formula; symmetry; system; theory; remark; result
α-cristobalite SiO2(101) with 4.9 single silanols per nm²; -; "surface O atom (bonded to Si, and to Hf of the adsorbate; 0.3 Å below the adsorbate-free surface's top heavy atom) beside the adsorbed product of the step O-Hf(NEtMe)3* + MeOH → O-Hf(NEtMe)2(OMe)* + HNEtMe (earlier: Hf(NEtMe)4 binds at O-H and loses NEtMe as HNEtMe), coverage 0.61 per nm²"; r2SCAN on r2SCAN+rVV10 geometries; the product may have lower forms; "Bader charge of O (ground state) -1.49 e; Bader charge of O (with the core hole, counting its charge) -0.84 e"
low-density a-InGaZnO4 (ρ = 5.53 g/cm³); -; "O atom (bonded to 1 In and 2 Ga; 3.33 Å from the defect) at an O vacancy holding one H (charge -1; as H on metal; the missing O was bonded to 2 In and 1 Zn; nearest metals Zn at 1.7 Å, In at 1.7 Å, In at 2.3 Å, Zn at 3.2 Å and In at 3.3 Å)"; LAK on r2SCAN geometries; "such values missed their lab check; a learned potential made the glass; metals trap two of the electrons, and in HSE06 such forms are almost never as stable as charge +1"; quadrupole coupling C_Q of ¹⁷O 5.11 MHz
amorphous HfO2 with 6.7 OH per nm²; -; Mo atom (bonded to 2 O and 2 Cl, and to 2 O of the surface) of intact adsorbed MoO2Cl2, coverage 0.84 per nm²; r2SCAN on r2SCAN+rVV10 geometries; one small patch, and a learned potential made the glass; Bader charge of Mo (ground state) 2.62 e
amorphous Al2O3 with 7.2 OH per nm²; -; acetylacetone (enol) adsorbed, 1.11 nm² cell; ωB97M-V//r2SCAN+rVV10; "not checked against measurements; one patch of a glass that a learned potential made; the slab has a lower form"; molecular adsorption energy (negative if bound) -1.50 eV
the gas-phase reaction SiCl3(CH2CH2CH3) + SiH(NH2)3 → SiHCl2(CH2CH2CH3) + SiCl(NH2)3; -; "second reactant: a molecular model of a hydride on nitride; surface modeled: silicon nitride"; PW6B95-D3(BJ)//ωB97X-D3(BJ); not checked against measurements; reaction enthalpy at 298 K -17.5 kJ/mol
cluster of 4 Ni atoms on Ru(0001); -; lowest form found, unreacted with the surface; RPBE; the same calculation in r2SCAN+rVV10 missed its lab check; "binding energy per atom against isolated adatoms (positive if bound) 0.22 eV; energy to detach one atom as an isolated adatom 0.28 eV; energy per atom relative to the bulk metal 0.31 eV; binding energy per atom against free atoms (positive if bound) 3.82 eV; energy to split into adsorbed clusters of 2 and 2 atoms 0.55 eV"
gas-phase reaction HfCp2Cl2 + Si(OH)(CH3)(OSiH3)2 → Hf(OSi(CH3)(OSiH3)2)Cp2Cl + HCl; -; "second reactant: a molecular model of a silanol beside a methyl; surface modeled: a low-k organosilicate"; PBE0-D3(BJ)//ωB97X-D3(BJ); not checked against measurements; reaction enthalpy at 298 K 2.0 kJ/mol
H-containing Σ = 17 (530)[001] symmetrical tilt boundary in BCC Mo; -; interstitial, 1.15 solute atoms per nm²; r²SCAN; -; "shortest H-Mo distance 1.96 Å; Bader charge of the H solute -0.49 e; expansion normal to the boundary, relative to the clean one 0.02 Å"
ZrN; Fm-3m; vacancy-mediated migration of silicon, on N's site, paired with a vacancy of N; PBEsol on r2SCAN geometries; not checked against measurements; solute-vacancy binding energy (positive if they attract) 0.18 eV
Be–Zn pair (neutral atoms, isolated); -; lowest electronic state found, relative to the separate atoms; scalar-relativistic LDA; not checked against measurements; "interaction energy (0.8 Å apart) 54.25 eV; interaction energy (0.9 Å apart) 34.86 eV; interaction energy (1 Å apart) 23.46 eV; interaction energy (1.1 Å apart) 16.31 eV; interaction energy (1.2 Å apart) 11.44 eV; interaction energy (1.3 Å apart) 8.001 eV"
tetragonal Hf0.5Zr0.5O2 (P42/nmc) whose cation sites are 6.25% Gd and 3.12% Ti and whose O sites are 1.56% vacant for charge compensation; -; stress-free, one quasi-random Zr15Hf14Gd2TiO63 cell; HSE06 on r2SCAN+rVV10 geometries; the same calculation in r2SCAN+rVV10 missed its lab check; energy relative to the polar Pca21 phase 6.9 meV per formula unit
SiFClI2 → SiFI2 + Cl (gas phase); -; -; B2GP-PLYP-D3(BJ)//ωB97X-D3(BJ); not checked against measurements; bond dissociation energy at 0 K 4.46 eV
interstitial O near the a-Al2O3/a-InGa3Zn2O8 interface; -; 1.6 Å into the amorphous InGa3Zn2O8 from interface 2, bonded to 1 O at charge +2, bonded to 2 Ga + 1 Zn at charge -2; r²SCAN; "one site in one model; the glass itself may hold the carrier; the same calculation in HSE06 missed its lab check"; transition level above valence band of amorphous InGa3Zn2O8 (+1/0) 0.63 eV
elementary step SiH3N(CH3)2* + * → SiH2N(CH3)2* + H* on TaSi2(10-12) with Si termination; -; -; harmonic transition-state theory on rev-vdW-DF2; this method missed its lab check on barriers; "log10 of the forward rate constant in s⁻¹ (200 °C) 12.6; log10 of the forward rate constant in s⁻¹ (300 °C) 12.8; log10 of the forward rate constant in s⁻¹ (400 °C) 12.9; log10 of the backward rate constant in s⁻¹ (300 °C, per site at unit coverages) 8.4; log10 of the reaction probability per collision from the gas (300 °C) 0.0"
Al-doped rutile TiO2 with 2 Al replacing Ti and 1 O vacancy per 16 formula units; -; lowest arrangement found, (101) film clamped to the lattice of RuO2, space group P1, the ideal rutile cell's axes; PBEsol; "the same calculation in r2SCAN+rVV10 missed its lab check; the rutile cell can't hold a distortion that may lower it; for one orientation of the dopants; the cell is polar, so this may be a frozen ferroelectric's response; r2SCAN+rVV10 missed a lab check of how strain shifts anatase's soft mode; undoped rutile TiO2 comes out much too soft"; "soft-mode frequency along a 79 cm-1; soft-mode frequency along b 79 cm-1; soft-mode frequency along c 43 cm-1; soft-mode share of the ionic permittivity along a 0.42; soft-mode share of the ionic permittivity along b 0.33; soft-mode share of the ionic permittivity along c 0.91"
AlCpI2 adsorbed on Al/Co-terminated CoAl(110); -; -; r2SCAN+rVV10//rev-vdW-DF2; "the same calculation in rev-vdW-DF2 missed its lab check on binding energies; a bond is so stretched that an adsorbate may be little more than its pieces; close to its periodic image, so may depend on the cell's size; the slab's lower magnetic state isn't used"; "harmonic free energy of adsorption at 10 Pa (200 °C) -3.21 eV; harmonic free energy of adsorption at 10 Pa (300 °C) -2.89 eV; harmonic free energy of adsorption at 10 Pa (400 °C) -2.57 eV"
cluster of 3 Rh atoms on the 2×1-reconstructed Si(100) surface with one Cl adsorbed on each dimer atom; -; lowest form found, including any reaction with the surface; r2SCAN+rVV10; "an atom lies within the surface; it reacts with the surface, and a lower structure may well be missing"; "shortest Rh-Rh distance within the cluster 2.91 Å; shortest distance to a surface Si atom 2.22 Å; net Bader charge on the cluster -3.24 e; net Hirshfeld spin moment on the cluster 0.0 μB; adhesion energy against the free cluster frozen in this shape (positive if bound) 13.20 eV"
a 6-atom Ru cluster on β-Si3N4(10-10) with 4.5 NH2 and 4.5 NH per nm²; -; lowest form found, unreacted with the surface; PBEsol; "the same calculation in r2SCAN+rVV10 missed its lab check; rests on an intact structure that is metastable against reacting with the surface"; energy to split into adsorbed clusters of 3 and 3 atoms 6.46 eV
polar orthorhombic (Pca21) ZrO2 with N on 3.12% of the anion sites and H on 3.12% of the anion sites; -; stress-free, Zr32O60N2H2 cell, single domain, axis 1 the long one and 3 along the polarization as counted from fluorite; LDA; not checked against measurements; "elastic constant C11 400 GPa; elastic constant C22 390 GPa; elastic constant C33 386 GPa; elastic constant C23 138 GPa; elastic constant C13 131 GPa; elastic constant C12 164 GPa"
the reaction CHC(O)O* → CC(O)O* + H* on Ir(211); -; -; r2SCAN+rVV10//rev-vdW-DF2; "the same calculation in rev-vdW-DF2 missed its lab check; the saddle has no imaginary mode on a rigid slab; the saddle is mainly another motion than the bond's breaking"; activation barrier from the adsorbed reactant 1.00 eV
gaseous YH; -; name: yttrium monohydride; r2SCAN-D4//ωB97X-D3(BJ); not checked against measurements; "vertical ionization energy 6.03 eV; adiabatic ionization energy 6.03 eV; vertical electron affinity 0.68 eV; adiabatic electron affinity 0.80 eV; anion vertical detachment energy 0.84 eV"
Σ59 (553)[1-10] symmetric tilt grain boundary in diamond-cubic Ge; -; -; PBEsol; "not checked against measurements; may depend on the cell's size"; work of separation 1.91 J/m²